Simulation summary

Q: What does Boltzmann equation in the hybrid HSE06 give for monoclinic SnCaGeO5 (space group C2/c)?
A: The coherence (tunnelling) conductivity normalised to total κ_L at 300 K (HSE06 + BTE) is 26.45 %, the lattice thermal conductivity anisotropy ratio κ_max/κ_min at 300 K (BTE, HSE06) is 1.44, the smallest eigenvalue of the HSE06 κ_l tensor at 300 K is 1.78 W/(m·K), the average phonon linewidth-to-frequency ratio at 300 K from the Boltzmann transport equation with HSE06 is 5.99 % and the average lattice thermal conductivity at 300 K from the Boltzmann transport equation (HSE06) is 2.08 W/(m·K).

Q: What does Boltzmann equation in the hybrid HSE06 give for MgHgZn2S4 (space group I-42m)?
A: The coherence (tunnelling) conductivity normalised to total κ_L at 300 K (HSE06 + BTE) is 2.43 %, the lattice thermal conductivity anisotropy ratio κ_max/κ_min at 300 K (BTE, HSE06) is 1.17, the smallest eigenvalue of the HSE06 κ_l tensor at 300 K is 4.38 W/(m·K), the average phonon linewidth-to-frequency ratio at 300 K from the Boltzmann transport equation with HSE06 is 1.67 % and the average lattice thermal conductivity at 300 K from the Boltzmann transport equation (HSE06) is 4.88 W/(m·K).

Q: What does Boltzmann equation in the hybrid HSE06 give for monoclinic MoNa3N3 (space group Cc)?
A: The coherence (tunnelling) conductivity normalised to total κ_L at 300 K (HSE06 + BTE) is 33.97 %, the lattice thermal conductivity anisotropy ratio κ_max/κ_min at 300 K (BTE, HSE06) is 1.63, the HSE06 Boltzmann-transport lattice thermal conductivity κ_l along the poorest-conducting direction at 300 K is 1.18 W/(m·K), the average phonon linewidth-to-frequency ratio at 300 K from the Boltzmann transport equation with HSE06 is 4.78 % and the Tr(κ_ph)/3 at 300 K at the HSE06 level is 1.55 W/(m·K).

Q: What does Boltzmann equation in the hybrid HSE06 give for tetragonal Zn2OS (space group I-42d)?
A: The coherence (tunnelling) conductivity normalised to total κ_L at 300 K (HSE06 + BTE) is 1.05 %, the HSE06 anisotropy ratio (max/min) of the lattice thermal conductivity at 300 K is 1.05, the smallest eigenvalue of the HSE06 κ_l tensor at 300 K is 20.05 W/(m·K), the average frequency-normalised phonon broadening at 300 K at the HSE06 level is 1.4 % and the average lattice thermal conductivity at 300 K from the Boltzmann transport equation (HSE06) is 20.35 W/(m·K).

Q: What does Boltzmann equation in the hybrid HSE06 give for orthorhombic SrB4O7 (space group Pmn21)?
A: The coherence (tunnelling) conductivity normalised to total κ_L at 300 K (HSE06 + BTE) is 3.38 %, the average phonon linewidth-to-frequency ratio at 300 K from the Boltzmann transport equation with HSE06 is 0.81 %, the average lattice thermal conductivity at 300 K from the Boltzmann transport equation (HSE06) is 12.82 W/(m·K) and the κ_l,avg (HSE06, T = 300 K, grain size 20 nm) is 5.27 W/(m·K).

Q: What does Boltzmann equation in the hybrid HSE06 give for rhombohedral ZrCaN2 (space group R-3m)?
A: The coherence (tunnelling) conductivity normalised to total κ_L at 300 K (HSE06 + BTE) is 1.95 %, the lattice thermal conductivity anisotropy ratio κ_max/κ_min at 300 K (BTE, HSE06) is 1.71, the HSE06 Boltzmann-transport lattice thermal conductivity κ_l along the poorest-conducting direction at 300 K is 8.91 W/(m·K), the average phonon linewidth-to-frequency ratio at 300 K from the Boltzmann transport equation with HSE06 is 2.19 % and the Tr(κ_ph)/3 at 300 K at the HSE06 level is 13.2 W/(m·K).

Task: estimate the Boltzmann equation in the hybrid HSE06 result for orthorhombic Ga5As3Se3 (space group Pmm2).
Answer: coherence (tunnelling) conductivity normalised to total κ_L at 300 K (HSE06 + BTE) 1.00 %, lattice thermal conductivity anisotropy ratio κ_max/κ_min at 300 K (BTE, HSE06) 2.39, HSE06 Boltzmann-transport lattice thermal conductivity κ_l along the poorest-conducting direction at 300 K 6.03 W/(m·K), average phonon linewidth-to-frequency ratio at 300 K from the Boltzmann transport equation with HSE06 0.70 %, average lattice thermal conductivity at 300 K from the Boltzmann transport equation (HSE06) 9.78 W/(m·K) and κ_l,avg (HSE06, T = 300 K, grain size 20 nm) 2.64 W/(m·K)

Q: What does Boltzmann equation in the hybrid HSE06 give for hexagonal Sn3Sr2O8 (space group P63mc)?
A: The coherence (tunnelling) conductivity normalised to total κ_L at 300 K (HSE06 + BTE) is 6.32 %, the HSE06 anisotropy ratio (max/min) of the lattice thermal conductivity at 300 K is 1.38, the smallest eigenvalue of the HSE06 κ_l tensor at 300 K is 4.32 W/(m·K), the average frequency-normalised phonon broadening at 300 K at the HSE06 level is 1.6 % and the average lattice thermal conductivity at 300 K from the Boltzmann transport equation (HSE06) is 5.41 W/(m·K).

Task: estimate the Boltzmann equation in the hybrid HSE06 result for SrAl2O4 (space group P21).
Answer: coherence (tunnelling) conductivity normalised to total κ_L at 300 K (HSE06 + BTE) 22.56 %, lattice thermal conductivity anisotropy ratio κ_max/κ_min at 300 K (BTE, HSE06) 1.17, HSE06 Boltzmann-transport lattice thermal conductivity κ_l along the poorest-conducting direction at 300 K 2.36 W/(m·K), average frequency-normalised phonon broadening at 300 K at the HSE06 level 2.4 % and average lattice thermal conductivity at 300 K from the Boltzmann transport equation (HSE06) 2.60 W/(m·K)

Task: estimate the Boltzmann equation in the hybrid HSE06 result for rhombohedral PdCa4O6 (space group R-3c).
Answer: coherence (tunnelling) conductivity normalised to total κ_L at 300 K (HSE06 + BTE) 15.48 %, lattice thermal conductivity anisotropy ratio κ_max/κ_min at 300 K (BTE, HSE06) 1.58, smallest eigenvalue of the HSE06 κ_l tensor at 300 K 3.17 W/(m·K), average phonon linewidth-to-frequency ratio at 300 K from the Boltzmann transport equation with HSE06 2.23 % and average lattice thermal conductivity at 300 K from the Boltzmann transport equation (HSE06) 3.79 W/(m·K)

Q: What does Boltzmann equation in the hybrid HSE06 give for K2HfTe3 (space group C2/m)?
A: The coherence (tunnelling) conductivity normalised to total κ_L at 300 K (HSE06 + BTE) is 20.20 %, the lattice thermal conductivity anisotropy ratio κ_max/κ_min at 300 K (BTE, HSE06) is 1.63, the HSE06 Boltzmann-transport lattice thermal conductivity κ_l along the poorest-conducting direction at 300 K is 0.51 W/(m·K), the average phonon linewidth-to-frequency ratio at 300 K from the Boltzmann transport equation with HSE06 is 5.02 % and the Tr(κ_ph)/3 at 300 K at the HSE06 level is 0.70 W/(m·K).

Task: estimate the Boltzmann equation in the hybrid HSE06 result for orthorhombic InCuSeS (space group I212121).
Answer: coherence (tunnelling) conductivity normalised to total κ_L at 300 K (HSE06 + BTE) 1.92 %, lattice thermal conductivity anisotropy ratio κ_max/κ_min at 300 K (BTE, HSE06) 1.06, HSE06 Boltzmann-transport lattice thermal conductivity κ_l along the poorest-conducting direction at 300 K 5.46 W/(m·K), average phonon linewidth-to-frequency ratio at 300 K from the Boltzmann transport equation with HSE06 2.91 % and Tr(κ_ph)/3 at 300 K at the HSE06 level 5.59 W/(m·K)